First-principles data

Calculations on wolframite-type scandium tantalate (-0.75% biaxial strain in the (010) plane) with HSE06+BSE yield an electron–hole binding energy of the lowest direct excitonic state of 0.645 eV, an optical gap (lowest bright exciton) of 5.343 eV and a n(589 nm) with excitonic effects of 2.259.

With OFR2, we obtain for TaRu5 [P-62m] an electronic density of states near the Fermi level (within about 0.2 eV) of 1.038 states/eV per atom.